{"compound": "CdRh2S4(110)", "space_group": "Fd-3m", "method": "r2SCAN", "remark": "may be polar", "surface energy [J/m²]": 1.08}
{"compound": "Zr8B5AsN4", "space_group": "P6_3/mmc", "method": "r2SCAN", "shear modulus [GPa]": 150, "Young's modulus [GPa]": 367}
{"compound": "Sr2BeAs2", "space_group": "Ibam", "method": "a fit to the RPA's screening (on r2SCAN's bands)", "inverse range of the screening [Å⁻¹]": 1.20}
{"compound": "Ta4PtZn2(021)", "space_group": "Cmmm", "method": "r2SCAN", "work function [eV]": 4.14}
{"compound": "OsIr", "space_group": "P4/mmm", "method": "r2SCAN", "volume [Å³ per atom]": 14.1}
{"compound": "Sc2Nb2AlC2Cl", "space_group": "P-6m2", "method": "r2SCAN", "shear modulus [GPa]": 96, "Young's modulus [GPa]": 233}
{"compound": "Cu2Te3", "space_group": "C2/m", "system": "(20-1) surface", "method": "rev-vdW-DF2", "surface energy [J/m²]": 0.41}
{"compound": "Rb5Ti24Cl29", "space_group": "C2/m", "method": "r2SCAN+rVV10", "energy of formation [eV per atom]": -1.57}
{"compound": "K8FeSb7S16", "space_group": "C2", "method": "HSE06", "calculated band gap [eV]": 1.86}
{"compound": "MgIn4Te4", "space_group": "P-3m1", "method": "r2SCAN+rVV10", "shear modulus [GPa]": 21, "Young's modulus [GPa]": 55}
{"compound": "TiAlSn", "space_group": "P4/nmm", "method": "r2SCAN", "remark": "the magnetic order is undecided", "net moment [μB per atom]": 0.05}
{"compound": "Ba2SnO3", "space_group": "P21/c", "method": "HSE06", "calculated least direct gap [eV]": 3.10, "calculated band gap with spin-orbit coupling [eV]": 3.10}
{"compound": "Fe6Ru7Ga", "space_group": "R-3", "method": "r2SCAN", "largest atomic moment [μB]": 3.18, "magnetisation [T]": 0.00, "size of the spin polarisation at Fermi level [%]": 0.00, "lead of parallel spins over the best other order [meV per magnetic atom]": -58}
{"compound": "Cs2MgS3", "space_group": "P-1", "method": "PBEsol", "energy of formation [eV per atom]": -1.12}
{"compound": "Bi2MgTe4", "space_group": "C2/m", "method": "r2SCAN+rVV10", "bulk modulus [GPa]": 30}
{"compound": "Ni4Pt4Si8H", "space_group": "Cm", "system": "spin-unpolarized", "method": "r2SCAN", "density [g/cm³]": 9.36, "states at Fermi level [per eV per atom]": 0.281}
{"compound": "Ca2Ni5O12", "space_group": "P-1", "method": "r2SCAN+U", "volume [Å³ per atom]": 11.2}
{"compound": "YB2C2", "space_group": "Pbam", "method": "r2SCAN", "density [g/cm³]": 4.25, "cohesive energy [eV/atom]": 6.85, "states at Fermi level [per eV per atom]": 0.192}
{"compound": "Au2Al3O6(0001)", "space_group": "P-62m", "method": "r2SCAN", "work function [eV]": 5.80}
{"compound": "LaOs2B2(131)", "space_group": "Fddd", "method": "r2SCAN+rVV10", "surface energy [J/m²]": 2.31}
{"compound": "Ca5Sc2O8", "space_group": "C2/m", "method": "HSE06", "calculated band gap [eV]": 5.34}
{"compound": "TlAg14In7Ga6O28", "space_group": "P-3", "method": "r2SCANh", "energy of formation [eV per atom]": -1.23}
{"compound": "NbMoO4(110)", "space_group": "P-1", "method": "r2SCAN", "surface energy [J/m²]": 1.50}
{"compound": "Ca4La3CoMn7O24", "space_group": "R3", "method": "HSE06", "calculated band gap [eV]": 2.30}
{"compound": "ScCoP", "space_group": "Pnma", "method": "r2SCAN", "shear modulus [GPa]": 102, "Young's modulus [GPa]": 252}
{"compound": "Cs6W2O9", "space_group": "I4/m", "method": "r2SCAN", "energy of formation [eV per atom]": -2.17}
{"compound": "B4AsP3", "space_group": "P3m1", "method": "r2SCAN+rVV10", "shear modulus [GPa]": 164, "Young's modulus [GPa]": 370}
{"compound": "BaSrCa5Bi2SiO6", "space_group": "Amm2", "method": "HSE06", "calculated least direct gap [eV]": 1.43}
{"compound": "Cu2SiSe3", "space_group": "Cc", "method": "r2SCANh", "calculated band gap [eV]": 1.38}
{"compound": "Lu8Hf3Se18", "space_group": "C2", "method": "r2SCAN+rVV10", "shear modulus [GPa]": 24, "Young's modulus [GPa]": 59}
{"compound": "Sc2ZrN(001)", "space_group": "Immm", "method": "r2SCAN", "surface energy [J/m²]": 1.39}
{"compound": "Si2O3", "space_group": "R32", "method": "r2SCAN+rVV10", "density [g/cm³]": 2.30, "cohesive energy [eV/atom]": 6.24}